First-principles data

A Zn atom (neighbours O at 1.97, 2.01 and 2.01 Å; H at 1.80 Å; nearest metal Ga at 2.78 Å; 1.8 Å from the defect) at an O vacancy holding one H (charge +1; as H on metal; the missing O was bonded to 1 In, 1 Ga and 1 Zn; nearest metals Ga at 1.8 Å, Zn at 1.9 Å, In at 2.2 Å, Zn at 3.2 Å and Ga at 3.2 Å) in amorphous InGaZnO4 generated with a cooling rate of 270 K/ps was studied in r2SCAN ΔSCF (remark: not checked against measurements; a learned potential made the glass; without the cell's charged background, about 0.2 eV higher per unit of positive charge), where its core-electron binding energy shift ΔCEBE of Zn 2p from the Zn mean in the defect-free film equals 0.44 eV. A Zn atom (neighbours O at 1.95, 1.96 and 1.98 Å; H at 1.70 Å; nearest metal Zn at 2.86 Å; 1.7 Å from the defect) at an O vacancy holding one H (charge +1; as H on metal; the missing O was bonded to 4 Zn; nearest metals Zn at 1.9 Å, Zn at 2.1 Å, Zn at 2.4 Å, Zn at 2.8 Å and Zn at 2.9 Å) in amorphous phase of In-Ga-Zn-O with 1:1:4 cation stoichiometry was studied in HSE06 ΔSCF on r2SCAN geometries (remark: not checked against measurements; a learned potential made the glass; without the cell's charged background, about 0.2 eV higher per unit of positive charge), where its core-electron binding energy shift ΔCEBE of Zn 2p from the Zn mean in the defect-free film equals 0.13 eV. Within r2SCAN ΔSCF, a Zn atom (with a share of the trapped electrons; neighbours O at 1.90, 1.94 and 1.99 Å; nearest metal In at 2.66 Å; 2.36 Å from the defect) at interstitial H (charge -1; as a hydroxyl; nearest metals Zn at 2.4 Å, Zn at 2.4 Å, In at 2.5 Å, In at 2.6 Å and Zn at 3.4 Å) in amorphous InZnO_x (In/Zn = 1/3) (remark: not checked against measurements; a learned potential made the glass; it may ionize in a larger cell; metals trap two of the electrons, and in HSE06 such forms are almost never as stable as charge +1; without the cell's charged background, about 0.2 eV higher per unit of positive charge) is found to have a core-electron binding energy shift ΔCEBE of Zn 2p from the Zn mean in the defect-free film of -0.40 eV. A Zn atom (neighbours O at 1.93, 2.00 and 2.01 Å; H at 1.69 and 2.09 Å; nearest metal Ga at 3.11 Å; 1.69 Å from the defect) at an O vacancy holding two H (charge 0; as two H on metals; the missing O was bonded to 2 Ga and 1 Zn; nearest metals Ga at 1.8 Å, Zn at 1.9 Å, Ga at 2.2 Å, Zn at 3.2 Å and Ga at 3.2 Å) in amorphous GaZnO_x (Ga/Zn = 1/1) was studied in r2SCAN ΔSCF (remark: not checked against measurements; a learned potential made the glass), where its core-electron binding energy shift ΔCEBE of Zn 2p from the Zn mean in the defect-free film equals -0.12 eV. Within HSE06 ΔSCF on r2SCAN geometries, an interstitial H atom paired with a Zn vacancy in zinc(II) oxide (ZnO) (charge -1, atom: Zn with 4 O at 1.90 to 2.04 Å, 3.1 Å from the defect) (remark: such values missed their lab check, which had only other elements) is found to have a change in zinc 2p binding energy from its perfect-crystal value of -0.70 eV. A substitutional Zn dopant paired with a substitutional Ga dopant in silicon (Si) (charge -1, atom: Zn with 3 Si at 2.32 Å and 1 Ga at 2.88 Å, part of the defect) was studied in PBEsol ΔSCF on r2SCAN geometries (remark: such values missed their lab check, which had only other elements; one k-point can split like atoms by about 0.3 eV), where its Zn 2p binding energy minus that of zinc substituting for silicon in charge state -2 equals 0.78 eV. Within LAK ΔSCF on r2SCAN geometries, the nearest metal to an H on metal at interstitial H (charge -1) in amorphous In-Ga-Zn oxide (In:Ga:Zn = 5:1:3) (remark: not checked against measurements; a learned potential made the glass; without the cell's charged background, about 0.2 eV higher per unit of positive charge; some sites include a lasting rearrangement of the glass; most sites probably have a lower form) is found to have a Zn 2p XPS binding energy shift from the zinc average of the defect-free film, mean of the 3 sites coordinated to 3 O and 1 H of -0.12 eV and a Zn 2p XPS binding energy shift from the zinc average of the defect-free film, mean of the 4 sites coordinated to 4 O and 1 H of -0.17 eV. Within LAK ΔSCF on r2SCAN geometries, a Zn atom (neighbours O at 1.93, 1.96, 2.03 and 2.06 Å; nearest metal Zn at 2.97 Å; 2.26 Å from the defect) at an O vacancy (charge +2; the missing O was bonded to 1 In, 1 Ga and 1 Zn; nearest metals Zn at 2.3 Å, Ga at 2.7 Å, In at 3.0 Å, In at 3.1 Å and Ga at 3.4 Å) in amorphous phase of In-Ga-Zn-O with 2:1:2 cation stoichiometry (remark: not checked against measurements; a learned potential made the glass; without the cell's charged background, about 0.2 eV higher per unit of positive charge) is found to have a core-electron binding energy shift ΔCEBE of Zn 2p from the Zn mean in the defect-free film of 0.14 eV. Within HSE06 ΔSCF on r2SCAN geometries, a Zn atom (neighbours O at 1.94, 1.98, 2.05, 2.16 and 2.41 Å; nearest metal Zn at 2.81 Å) in amorphous InZnO_x (In/Zn = 1/5) (defect-free, quenched sample 2) (remark: not checked against measurements; a learned potential made the glass) is found to have a core-electron binding energy shift ΔCEBE of Zn 2p from the Zn mean in the defect-free film of 0.16 eV. A Zn atom (neighbours O at 1.94, 1.96 and 2.00 Å; H at 1.68 Å; nearest metal Zn at 3.06 Å; 1.68 Å from the defect) at an O vacancy holding one H (charge +1; as H on metal; the missing O was bonded to 3 In and 1 Zn; nearest metals Zn at 1.7 Å, In at 2.2 Å, In at 2.5 Å, In at 2.6 Å and In at 3.4 Å) in amorphous In-Ga-Zn oxide (In:Ga:Zn = 3:1:2) was studied in HSE06 ΔSCF on r2SCAN geometries (remark: not checked against measurements; a learned potential made the glass; includes a lasting rearrangement of the glass; without the cell's charged background, about 0.2 eV higher per unit of positive charge), where its core-electron binding energy shift ΔCEBE of Zn 2p from the Zn mean in the defect-free film equals 0.40 eV. A Zn atom (neighbours O at 1.93, 1.94, 1.95 and 2.03 Å; nearest metal Ga at 3.10 Å) in amorphous phase of In-Ga-Zn-O with 1:2:1 cation stoichiometry (defect-free, quenched sample 3) was studied in HSE06 ΔSCF on r2SCAN geometries (remark: not checked against measurements; a learned potential made the glass), where its core-electron binding energy shift ΔCEBE of Zn 2p from the Zn mean in the defect-free film equals -0.43 eV. A Zn atom (neighbours O at 1.93, 2.00, 2.02, 2.07 and 2.48 Å; nearest metal Zn at 2.98 Å) in amorphous phase of In-Ga-Zn-O with 4:2:3 cation stoichiometry (defect-free, quenched sample 5) was studied in r2SCAN ΔSCF (remark: not checked against measurements; a learned potential made the glass), where its core-electron binding energy shift ΔCEBE of Zn 2p from the Zn mean in the defect-free film equals -0.07 eV. Within r2SCAN ΔSCF on HSE06 geometries, a Zn atom (bonded to 3 O at 1.86 to 1.93 Å; 3.3 Å from the defect's centre; 1.6 Å into the amorphous InGaZn4O7 from the interface) at an O vacancy with 2 N in place of 2 O beside it (charge 0; 1.3 Å into the amorphous Al2O3 from the interface) in a stack of amorphous InGaZn4O7 with an amorphous Al2O3 overlayer (remark: atoms' shifts narrowly missed their lab check; one small model of the interface; includes a wider rearrangement of the stack; atoms move off their sites) is found to have a change in the same atom's Zn 2p binding energy on introducing the defect of 0.33 eV. A Zn atom (neighbours O at 1.87, 1.97 and 2.03 Å; H at 1.63 Å; nearest metal Zn at 2.60 Å; 1.63 Å from the defect) at an O vacancy holding one H (charge -1; as H on metal; the missing O was bonded to 2 In and 2 Zn; nearest metals Zn at 2.0 Å, Zn at 2.1 Å, In at 2.1 Å, In at 2.3 Å and In at 3.7 Å) in amorphous phase of In-Ga-Zn-O with 5:1:6 cation stoichiometry was studied in LAK ΔSCF on r2SCAN geometries (remark: not checked against measurements; a learned potential made the glass; metals trap two of the electrons, and in HSE06 such forms are almost never as stable as charge +1; includes a lasting rearrangement of the glass; without the cell's charged background, about 0.2 eV higher per unit of positive charge), where its core-electron binding energy shift ΔCEBE of Zn 2p from the Zn mean in the defect-free film equals 0.11 eV. A Zn atom (neighbours O at 1.92, 1.97 and 2.00 Å; H at 1.67 Å; nearest metal Zn at 2.97 Å; 1.67 Å from the defect) at an O vacancy holding one H (charge +1; as H on metal; the missing O was bonded to 4 Zn; nearest metals Zn at 1.7 Å, Zn at 2.1 Å, Zn at 2.8 Å, Zn at 3.2 Å and Zn at 3.6 Å) in amorphous Ga-Zn oxide (Ga:Zn = 1:5) was studied in HSE06 ΔSCF on r2SCAN geometries (remark: not checked against measurements; a learned potential made the glass; includes a lasting rearrangement of the glass; without the cell's charged background, about 0.2 eV higher per unit of positive charge), where its core-electron binding energy shift ΔCEBE of Zn 2p from the Zn mean in the defect-free film equals 0.00 eV. A Zn atom (neighbours O at 1.88, 1.92, 1.97 and 2.00 Å; nearest metal Ga at 3.00 Å; 2.52 Å from the defect) at interstitial H (charge +1; as a hydroxyl; nearest metals Ga at 2.5 Å, Ga at 2.5 Å, Zn at 2.5 Å, Zn at 2.5 Å and Ga at 2.6 Å) in amorphous Ga-Zn oxide (Ga:Zn = 5:1) was studied in LAK ΔSCF on r2SCAN geometries (remark: not checked against measurements; a learned potential made the glass; includes a lasting rearrangement of the glass; without the cell's charged background, about 0.2 eV higher per unit of positive charge), where its core-electron binding energy shift ΔCEBE of Zn 2p from the Zn mean in the defect-free film equals -0.57 eV.